Computed values

NiAs-type nickel monosulfide(11-20) surface, slab thickness = 3.4 Å; PBEsol; DOS within ~0.4 eV of EF 1.028 states/eV per atom
C2TaTi (P4/mmm), V_C⁰ defect (next to 4 Ta and 2 Ti), supercell size: 32 atoms, reference: pure elements; PET-OMat-S (machine-learned potential); ΔEf 0.79 eV
monoclinic titanium monoxide(010) surface, slab thickness = 8.2 Å; r²SCAN; E_vac − EF 2.69 eV [experiment: TiO (phase not stated): work function = 4.7 eV (photoemission spectroscopy)]
As4Ge3 (P31c), As_Ge⁰ defect (site 2 of 2), 28-atom cell, Ge-rich growth conditions; PBE (remark: doubtful: it includes the strain energy of another functional's geometry); ΔEf 0.23 eV